At the r2SCAN level, Ba2TiO4 in P21/c shows an electronic permittivity by r2SCAN of 3.64.
At the r2SCAN level, Sr10PbBi4HfO24 in P-1 shows an electronic permittivity by r2SCAN of 4.58.
At the r2SCAN level, the barium yttrium silver selenide BaYAgSe3 in Cmcm shows an electronic permittivity by r2SCAN of 6.50.
At the r2SCAN level, the copper zinc scandium oxide CuZn2ScO4 in P-3m1 shows an electronic permittivity by r2SCAN of 4.61.
At the r2SCAN level, C2F6S in P2_1/m shows an electronic permittivity by r2SCAN of 2.10.
At the r2SCAN level, FNaO6Sr6 in R-3 shows an electronic permittivity by r2SCAN of 3.27.
At the r2SCAN level, CaMgW2N4 in P-3m1 shows an electronic permittivity by r2SCAN of 11.01.
According to r2SCAN, Cl2HfSe4W in C2 has an electronic permittivity by r2SCAN of 7.31.
At the r2SCAN level, TiSn5O12 in P2/c shows an electronic permittivity by r2SCAN of 4.49.
According to r2SCAN, SiS2F12 in R-3 has an electronic permittivity by r2SCAN of 2.12.
According to r2SCAN, the lithium silver gallium bromide Li3Ag14GaBr18 in P31m has an electronic permittivity by r2SCAN of 3.96.
According to r2SCAN, the strontium magnesium aluminum nitride SrMg2Al2N4 in P4/m has an electronic permittivity by r2SCAN of 4.82.